| Crystal | Symmetry | Method | Bulk modulus B<sub>0</sub> [GPa] |
|---|---|---|---|
| Ag2Se | P212121 | r2SCAN+rVV10 | 73 |
| Sr2P | Fd-3m | r²SCAN | 20 |
| orthorhombic Ca<sub>2</sub>CdP<sub>2</sub> | Cmc2<sub>1</sub>, No. 36 | r²SCAN | 53 |
| HfZr3C4 | R-3m | r²SCAN | 234 |
| Sr2NiUO6 | P21/c | r2SCAN+U | 130 |
| orthorhombic SiS (silicon monosulfide) | Cmc2<sub>1</sub>, No. 36 | r2SCAN+rVV10 | 31 |
| CaAg2SnS4 | P-42m | r²SCAN | 50 |
| olivine-type magnesium thioaluminate | - | r2SCAN+rVV10 | 74 |